Calculated properties

Within r2SCAN+U, MnAlF₅ (C2/c, no. 15) is found to have an electric field gradient Vzz at Mn of -5.55 ×10²¹ V/m², a (Vxx − Vyy)/Vzz at the Mn site of 0.61, a Mn NQCC (absolute value) of 44.3 MHz, a highest-frequency Mn NQR line of 12.5 MHz, an electric field gradient Vzz at Al of 1.47 ×10²¹ V/m² and a (Vxx − Vyy)/Vzz at the Al site of 0.82.
La₄AgAu₃ (Pmm2, no. 25) was studied in r2SCAN meta-GGA, where its electric field gradient Vzz at Ag equals 7.50 ×10²¹ V/m² and its (Vxx − Vyy)/Vzz at the Ag site equals 0.16.
Na₃Sc₂(BO₃)₃ (R3̄c, no. 167) was studied in r2SCAN meta-GGA, where its electric field gradient Vzz at Na equals -1.50 ×10²¹ V/m², its (Vxx − Vyy)/Vzz at the Na site equals 0.83, its Na NQCC (absolute value) equals 3.78 MHz, its highest-frequency Na NQR line equals 2.10 MHz, its electric field gradient Vzz at Sc equals 1.23 ×10²¹ V/m² and its (Vxx − Vyy)/Vzz at the Sc site equals 0.00.
Within r2SCAN meta-GGA, CuSc₆Se₅ (C2/m, no. 12) is found to have an electric field gradient Vzz at Cu of 0.55 ×10²¹ V/m², a (Vxx − Vyy)/Vzz at the Cu site of 0.94, a Cu NQCC (absolute value) of 2.95 MHz and a highest-frequency Cu NQR line of 1.68 MHz.